diamond cubic Si (Fd-3m), interstitial Y, net spin 2 μB at charge +1 and 3 μB at charge 0
functional: DD-r2SCAN
remark: the spin is unsure; such values missed their lab check
E(q = +1, Req of q = 0) − E(q = +1, Req of q = +1): 0.06 eV
Huang–Rhys factor on the q = +1 potential energy surface, starting from the q = 0 structure: 2.2
effective harmonic phonon energy of the q = +1 potential energy curve in the +1/0 configuration coordinate diagram: 28 meV
E(q = 0, Req of q = +1) − E(q = 0, Req of q = 0): 0.05 eV
Huang–Rhys factor on the q = 0 potential energy surface, starting from the q = +1 structure: 2.0
effective harmonic phonon energy of the q = 0 potential energy curve in the +1/0 configuration coordinate diagram: 27 meV

amorphous ZrO2 on amorphous Al2O3, Zr atom (bonded to 6 O at 2.00 to 2.30 Å; 2.5 Å from the defect's centre; 5.0 Å into the amorphous ZrO2 from the interface) at an O vacancy (charge +2; 3.1 Å into the amorphous ZrO2 from the interface) in a stack
functional: PBEsol ΔSCF on HSE06 geometries
remark: atoms' shifts narrowly missed their lab check; one small model of the interface; includes a wider rearrangement of the stack
Zr 3d CLS vs. the same atom with the defect absent: 0.25 eV
initial-state Zr 3d binding energy shift relative to the same atom in the defect-free structure: 0.30 eV
contribution of final-state screening to the zirconium 3d XPS shift compared with the same atom without the defect: -0.05 eV

a-SiO2 slab with 4.1 surface OH per nm², (cyclopentadienyl)tris(dimethylamido)hafnium adsorbed on a full inhibitor layer of bis(dimethylamino)dimethylsilane (bound by SiMe2(NMe2)2 + H* → SiC4H12N* + C2H7N; 2.1 per nm²), lateral cell area: 1.45 nm²
functional: rev-vdW-DF2//r2SCAN+rVV10
remark: not checked against measurements; one patch of a glass that a learned potential made; the slab has a lower form
molecular adsorption energy (negative if bound): -0.73 eV

CO2 on unpassivated, bare W(110), non-dissociative adsorption, θ = 0.88 nm⁻²
functional: r2SCAN+rVV10
remark: at best metastable, as a reacted form is lower in r2SCAN+rVV10
Q_Bader(adsorbate), net: -1.52 e
ΔΦ_ads: 0.20 eV

amorphous In-Ga-Zn oxide (In:Ga:Zn = 2:3:1), O atom (bonded to 2 In and 2 Zn; 2.55 Å from the defect) at interstitial H (charge -1; as H on metal; nearest metals In at 1.8 Å, Ga at 1.8 Å, Zn at 2.8 Å, Ga at 3.0 Å and In at 3.1 Å)
functional: HSE06 on r2SCAN geometries
remark: such values missed their lab check; a learned potential made the glass; usually not the lowest form at this charge
¹⁷O quadrupole coupling C_Q (eQV_zz/h): 1.22 MHz

reaction cyclo[C(CH2CH3)CH2CH2CHCH]* → EtCpH* + H* on Ni(111), EtCpH: 1-ethylcyclopentadiene
functional: harmonic transition-state theory on r2SCAN+rVV10//rev-vdW-DF2
remark: the same calculation in rev-vdW-DF2 missed its lab check on barriers
base-10 logarithm of the forward reaction rate constant in s⁻¹ at 200 °C: 9.7
base-10 logarithm of the forward reaction rate constant in s⁻¹ at 300 °C: 10.2
base-10 logarithm of the forward reaction rate constant in s⁻¹ at 400 °C: 10.6
log10(k_rev/s⁻¹) at 300 °C, per site at unit coverages: 7.0

thermal ALD of CuAl2 on Al-terminated θ-CuAl2(001) from Cu(P(CH3)3)Cp, then AlI3, then H2, doses: 10 Pa for 2 s then 100 Pa for 10 s then 100 Pa for 10 s, with 5 s purges
functional: a mean-field microkinetic model on rev-vdW-DF2 (worse than guessing on published processes)
remark: this model missed its lab check; the precursor already loosens a ligand as it lands; the model has no sink for the precursor's carbon, so any that stays limits growth; saturation is unsure, as dense layers rebuild the surface; by-products leave only because the model's crowding weakens their binding; self-limited growth, off the film's composition, with solid C favoured
net Al atom uptake per ALD cycle at 400 °C: 0.00 atoms/nm²
net Cu atom uptake per ALD cycle at 400 °C: 0.38 atoms/nm²

free-standing rock-salt (Fm-3m) AlN(110) slab with 3 cation layers, adsorbate-free
functional: r2SCAN+rVV10
remark: this method missed its lab check
relative change in interlayer spacing from the bulk value for cation layers 1 and 2 (layer 1 at the surface, mean of the two faces): -5.9 %

gaseous InCl(OH)2, name: chlorodihydroxoindium
functional: ωB97M-V without VV10//ωB97X-D3(BJ)
net dipole moment: 0.85 D

Ag_Si defect 3.1 Å beneath the Ni-terminated (100) surface of δ-Ni2Si, crystal axes b, a, c in order of increasing length
functional: rev-vdW-DF2
remark: this method missed its lab check on pure metals; the clean slab may be magnetic
substitutional energy of Ag at the Si site (μ_Ag and μ_Si from the pure solids): 2.85 eV

a-HfO2 slab with 6.7 surface OH per nm², reaction [C6H5S]* + HfCp(NMe2)3 → NMe2* + [C6H5S]Hf(C5H5)(NMe2)2 (HfCp(NMe2)3 = (cyclopentadienyl)tris(dimethylamido)hafnium) at a full inhibitor layer of benzenethiol (bound by PhSH + OH* → C6H5S* + H2O; 4.2 per nm²), 1.19 nm² surface unit cell, gas-phase pressure of 10 Pa
functional: transition-state theory on rev-vdW-DF2//r2SCAN+rVV10
remark: not checked against measurements; a higher saddle may lie on the way; from a constrained structure, not a true saddle; one patch of a glass that a learned potential made; with estimated vibrations
log10 of the site-normalized net reaction rate in s⁻¹ at 150 °C, with competing channels neglected: -42.3
log10 of the site-normalized net reaction rate in s⁻¹ at 250 °C, with competing channels neglected: -35.6
log10 of the site-normalized net reaction rate in s⁻¹ at 350 °C, with competing channels neglected: -31.0

unsupported 6-cation-layer Hf0.5Zr0.5O2 (100) slab cleaved from the monoclinic P21/c phase, Hf/Zr in alternate layers, double-sided adsorption, 4 H2O per side, cell area 27 Å²
functional: r2SCAN+rVV10
remark: not checked against measurements; some molecules are loosely bound and turn easily; sensitive to the arrangement of H
size of the vacuum-level shift from one face to the other: 0.09 eV
IE shift vs. bare film (from bulk Ev, avg. of both faces): -0.11 eV

otherwise H-covered Si(001)-2×1, reaction NH3(g) → NH2* + H* (dissociative adsorption) at the two atoms of one dimer (bare Ge and bare Ge), 2.36 nm² cell
functional: r2SCAN+rVV10
d_N-Ge (new bond, final state): 1.86 angstrom
d_H-Ge (new bond, final state): 1.54 angstrom

hydroxylated α-Al2O3(0001), with 15.3 bridging OH per nm², band of the O-H stretch of hydrogen-bonded OH bonded to two Al (one mode per cell) at the reacting site before the step O-H* + MoF6 → O-MoF5* + HF, 1.4 nm² cell
functional: PBEsol
average length of the bonds undergoing the stretching vibration: 0.989 angstrom

cubic Y2O3 (Ia-3), vacancy of O, net spin 0 μB at charge +2 and 1 μB at charge +1
functional: HSE06
remark: the host also self-traps holes; such barriers missed their lab check, and real ones can be far lower
height of the crossing point above the initial-state minimum in the configuration coordinate diagram, hole capture at q = +1: 1.19 eV
Marcus hole-capture barrier, q = +1: 0.99 eV

bare (100) face of TiN, reaction AlMe2(OiPr) → AlMe2* + OiPr* (AlMe2(OiPr) = isopropoxodimethylaluminium), 1.16 nm² surface unit cell, gas-phase pressure of 10 Pa
functional: transition-state theory on optB88-vdW//r2SCAN+rVV10
remark: r2SCAN+rVV10 missed its lab check on sticking probabilities; a structure isn't fully relaxed; the product can fall back, so it assumes a further step that takes 1 s; with estimated vibrations
log10 of the site-normalized net reaction rate in s⁻¹ at 150 °C, with competing channels neglected: -17.2
log10 of the site-normalized net reaction rate in s⁻¹ at 250 °C, with competing channels neglected: -14.1
log10 of the site-normalized net reaction rate in s⁻¹ at 350 °C, with competing channels neglected: -11.9
log10 of the site-normalized net reaction rate in s⁻¹ at 450 °C, with competing channels neglected: -10.4

gas-phase protolysis SiH3N(CH3)2 + HCOOH → SiH2(N(CH3)2)(OCHO) + H2
functional: CCSD(T)//ωB97X-D3(BJ)
ΔH of reaction at 298 K: -102.3 kJ/mol

B2 IrAl
functional: rev-vdW-DF2
shortest Al-Al interatomic distance: 3.006 angstrom
minimum Al-Ir distance: 2.604 angstrom
shortest Ir-Ir interatomic distance: 3.006 angstrom

the second transition state in the aqueous cleavage of the Ge-Cl bond of Ge(OH)3-Cl by HF2⁻, 3 further explicit waters, etchant at 1 mol/L, associative path; at this point: Ge-Cl breaks
functional: B3LYP-D4/C-PCM
Ge–Cl(leaving group) distance: 2.955 angstrom
magnitude of the imaginary wavenumber: 53 cm^-1

wurtzite-type AlN with magnesium substituted on 12.5% and hafnium on 12.5% of the cation sites, stress-free, Al36Mg6Hf6N48 SQS supercell, one configuration
functional: r2SCAN+rVV10
effective coordination number around N: 3.8
average bond length of N: 1.925 angstrom

F_S in free-standing monolayer 1T-SnS2
functional: r2SCAN+rVV10
remark: a carrier spreads over the cell; such values missed their lab check
(0/-) thermodynamic transition level above the valence band edge: 2.21 eV
(0/-) thermodynamic transition level below the conduction band edge: -0.26 eV
position of the 0/-1 defect transition level relative to E_vac: -4.90 eV

an O vacancy with added 2 H near the interface of amorphous SiO2 on amorphous InGaZnO4 (model 2), 5.7 Å into the amorphous SiO2 from interface 2
functional: HSE06
remark: one site in one model; the passivant doesn't stay bonded at the defect; binding against interstitial H probably comes from the glass's unlike sites, not an attraction; includes a wider rearrangement of the stack; an unsure charge correction; not checked against measurements
E_bind (>0 if bound) with respect to 2 separate H_i at 5.0 Å inside a-SiO2, EF at the a-InGaZnO4 mid-gap: 1.21 eV

MgCl2(10-14), reaction Mg* + 2 Cl* + TMEDA(g) → Mg vacancy + MgCl2(TMEDA)(g) (TMEDA = tetramethylethylenediamine) at a top Mg atom (originally bonded to 5 Cl), 1.56 nm² cell
functional: ωB97M-V//r2SCAN+rVV10
remark: not checked against measurements
net reaction energy per atom removed: 0.99 eV

adsorbate-free TiN(100) versus a-Si3N4 with coverages of 4.3 NH2 nm⁻² and 4.3 NH nm⁻², initial uptake of tricarbonyl(trimethylenemethane)ruthenium after the inhibitor acetic acid (100 Pa; a layer with a one-molecule gap in each cell wherever it stays), precursor gas at 10 Pa
functional: transition-state theory on optB88-vdW//r2SCAN+rVV10 (no better than guessing on published processes)
remark: r2SCAN+rVV10 missed its lab check on sticking probabilities; first steps on ideal surfaces, not a film's selectivity; one patch of a glass that a learned potential made; the limits are for a further step that takes 1 s or no time; the slab has a lower form; this approach missed its lab check on selectivity; uptake on Si3N4 may be too low; uptake on TiN(100) is rough
lower limit of lg(r_TiN(100)/r_Si3N4) at 150 °C: -2.8
lower limit of lg(r_TiN(100)/r_Si3N4) at 250 °C: -3.0
lower limit of lg(r_TiN(100)/r_Si3N4) at 350 °C: -2.5
log10(r_TiN(100)/r_Si3N4) upper bound (150 °C): 14.3
log10(r_TiN(100)/r_Si3N4) upper bound (250 °C): 10.0
log10(r_TiN(100)/r_Si3N4) upper bound (350 °C): 8.4

Al0.67Sc0.33N (wurtzite), Y content 8.33% of cation sites, (0001) film, +3% biaxial strain, one Al28Sc16Y4N48 SQS, single-domain
functional: PBEsol
remark: the same calculation in r2SCAN+rVV10 missed its lab check; functionals disagree widely
d33,eff of a clamped film along the film normal: 40.49 pm/V

Os (P63/mmc), free-standing 0.43 nm thick (0001) film, 2 atomic layers
functional: PBEsol on rescaled r2SCAN geometries
remark: not checked against measurements
energy per atom relative to the bulk crystal at 0 K: 1.292 eV per atom
excess energy normalized by the nominal surface area at 0 K: 3.20 J/m^2

clean Mo(110), N atom (in N2; bonded to N, and to 3 Mo of the surface; one of 2 alike) of reacted N2O (split into N2 (on Mo) and O (on Mo)), adsorbate coverage of 0.89 per nm²
functional: PBEsol ΔSCF on r2SCAN+rVV10 geometries
remark: not checked against measurements; other products may be lower
change in N 1s binding energy from that of N bonded to N in N2O vapour, after adding the surface's pre-adsorption work function: -5.17 eV

In3AlAs4 (P-43m, No. 215), substitutional Hf impurity at the In site, ordered compound, μi set to the pure elements
functional: r2SCAN+rVV10 with HSE06 band edges
remark: not checked against measurements
energy of defect formation with the Fermi level at the gap centre: -0.24 eV
ground-state defect charge for EF − EV = Eg/2: 1 e

gaseous C2F6, name: hexafluoroethane
functional: ωB97M-V//ωB97X-D3(BJ)
first adiabatic ionization energy: 12.35 eV

amorphous indium zinc oxide with an atomic In:Zn ratio of 1:1, O atom (neighbours Zn at 2.00 Å (which has 4 O), Zn at 2.06 Å (5 O), In at 2.12 Å (6 O), In at 2.36 Å (6 O)), quenched structure 1, no defects, broadening of 1 eV, energy axis shifted so the ZnO peak matches experiment
functional: LAK with a full core hole on r2SCAN geometries
remark: such values missed their lab check; a learned potential made the glass
X-ray absorption onset E_onset at the O K edge (0.25 Mb criterion): 531.80 eV
center of gravity of the O K-edge absorption from 528 to 548 eV: 538.23 eV
O K-edge XANES peak energy (peak 1 of 3): 534.1 eV
absorption peak position E_peak at the O K edge (peak 2 of 3): 536.4 eV
photon energy at the 3rd of 3 O K-edge absorption maxima: 544.7 eV

SrCu2Sn2 (C2/m), r2SCAN structure, axes b < c < a
functional: PBEsol + Boltzmann transport with a constant relaxation time
remark: the same calculation in r2SCAN missed its lab check on Hall coefficients for a constant mean free path
direction-averaged ordinary low-field Hall coefficient RH at 295 K (negative for electrons): 1.66 ×10⁻¹⁰ m³/C

aqueous-phase [Au(NH3)(H2O)]+, linear coordination, spin singlet
functional: ωB97M-V/SMD//B3LYP-D4 with no outer waters
Au IAO atomic charge: 0.53 e
intrinsic atomic orbital charge on the ammonia ligand: 0.29 e
net charge on the water ligand from IAO population analysis: 0.18 e
highest IAO charge on any H atom: 0.453 e